Task: estimate the DSH result for ZrGeO4 (space group I41/a).
Answer: calculated electronic band gap 7.04 eV

Q: What does TASK give for Al$_2$SSi (space group I$\bar{4}$2d) (+2% strain along the [100] axis, no transverse cell relaxation)?
A: The calculated electronic band gap is 1.91 eV.

Q: What does HSE06 give for Ge$_4$SiSn (space group Imm2) (P = 3 GPa)?
A: The calculated electronic band gap is 0.66 eV.

Task: estimate the HSE06 result for HfS$_3$SeTa (space group P3m1).
Answer: calculated electronic band gap 0.00 eV

Task: estimate the HSE06 result for CaCdI$_2$O$_2$Pb (space group Cm).
Answer: calculated electronic band gap 3.73 eV

Task: estimate the PBEsol+D3(BJ) result for Ga$_2$InPSb$_2$ (space group P3m1) (lattice parameters set to InGa$_2$PAs$_2$ values).
Answer: calculated electronic band gap 0.00 eV

Task: estimate the HSE06 result for AgCuSb (space group F$\bar{4}$3m) (-4.5% biaxial strain in (001), no Poisson relaxation).
Answer: calculated electronic band gap 0.00 eV

Q: What does rSCAN give for AsIn$_2$N (space group P3m1) (biaxial ε$_∥$ = +1.5%, (10$\bar{1}$0) plane)?
A: The calculated electronic band gap is 0.00 eV.

Q: What does optB86b-vdW give for NaMgBiO4 (space group I-4) (at 20 GPa)?
A: The calculated electronic band gap is 0.00 eV.

Task: estimate the HSE12s+SOC result for HfRu$_2$Si$_2$ (space group I4/mmm).
Answer: calculated electronic band gap 0.00 eV

Task: estimate the HSE06 result for Cs$_2$H$_5$KOZr (space group I4mm) (+0.5% axial strain in the [100] direction).
Answer: calculated electronic band gap 3.09 eV

Q: What does AM05 give for Sb$_4$SnY$_3$ (space group Pm$\bar{3}$m)?
A: The calculated electronic band gap is 0.00 eV.

Q: What does HISS give for VFeSb (space group P63/mmc) (+1.5% uniaxial strain along [1-100])?
A: The calculated electronic band gap is 0.00 eV.

Experimentally, unstrained CuO2Sr (phase not stated) has an optical gap of 1.8 eV.
Q: What does PBEsol give for tetragonal CuO$_2$Sr (biaxial ε$_∥$ = -1.6%, (001) plane)?
A: The calculated electronic band gap is 0.00 eV.

Q: What does PBEsol+D3 give for CdGeIn$_2$N$_4$ (space group I$\bar{4}$2m)?
A: The calculated electronic band gap is 0.17 eV.

Q: What does HSE06+D3(BJ) give for Bi4S4I3Cl (space group Cm)?
A: The calculated electronic band gap is 2.18 eV.

Q: What does HSE06+D3 give for nitrogen monosulfide (space group P2$_1$/c) (P = 6 GPa) (remark: doubtful: a label or description may not fit the structure that was computed)?
A: The calculated electronic band gap is 2.33 eV.

Task: estimate the HSE06 result for HfCuAl (space group Immm) (on the lattice of HfCuZn).
Answer: calculated electronic band gap 0.00 eV

Task: estimate the DD-r²SCANH result for MgCd2ZnSe4 (space group Pmm2).
Answer: calculated electronic band gap 2.66 eV

Task: estimate the r2SCAN result for C$_2$TaTi$_3$ (space group R$\bar{3}$m).
Answer: calculated electronic band gap 0.00 eV

Task: estimate the HSE06 result for ordered In$_{0.2}$Al$_{0.8}$P (space group R3m) (P = 1.5 GPa).
Answer: calculated electronic band gap 1.73 eV

When unstrained Al4C3 (R-3m) is measured, the band gap is 3.0 eV (approximate value).
Task: estimate the HSE06 result for rhombohedral aluminium carbide (space group R$\bar{3}$m) (+1.2% axial strain in the [11$\bar{2}$0] direction).
Answer: calculated electronic band gap 2.04 eV

Task: estimate the AK13 result for ordered In$_{0.75}$Ga$_{0.25}$N (space group Cm).
Answer: calculated electronic band gap 0.72 eV

Q: What does LAK give for ordered Mg$_{0.75}$Zn$_{0.25}$O (space group C2/m) (P = 3 GPa)?
A: The calculated electronic band gap is 4.48 eV.